With r²SCAN-L, we obtain for Hf2S3Te (space group P3m1) (remark: doubtful: it includes the strain energy of another functional's geometry) an E_f of -1.55 eV atom⁻¹. With SevenNet-0 (machine-learned potential), we obtain for Mo₃N₂Zr (space group Amm2) (remark: without LO-TO splitting) a highest optical phonon frequency at Γ of 614 cm^-1. Calculations on CuAgGa2Br8 (space group C2) (at 6 GPa) with PET-OMAD-S (machine-learned potential) yield an average volume per atom of 23.5 A^3/atom. Calculations on L12 CrPt3 (space group Pm-3m) (+0.75% biaxial strain in the (001) plane) with r²SCAN (remark: without LO-TO splitting) yield a highest optical phonon frequency at Γ of 209 cm^-1. With LDA, we obtain for AlAsIn₄P₄ (space group Imm2) a CBM effective mass of 0.05 m₀. Calculations on H₆KNa₄Rb (space group C2/m) with PBEsol yield a relative permittivity εr (electronic contribution, averaged over directions) of 3.072 and a mean long-wavelength refractive index of 1.753. Calculations on Pd₂Sc₂Zn (space group Immm) (lattice fixed to that of Sc₂Ni₂Zn) with r²SCAN yield a mean nearest-neighbor separation of 2.514 Å and a mean Pd-site bond distance (CN = 10) of 2.648 Å. With PBEsol, we obtain for Al₂CS (space group I-42d) a softest optical mode frequency at q = 0 (negative if unstable) of 183.6 cm^-1, a relative permittivity εr (electronic contribution, averaged over directions) of 6.695, a mean long-wavelength refractive index of 2.587 and a refractive index difference ne − no of -0.069.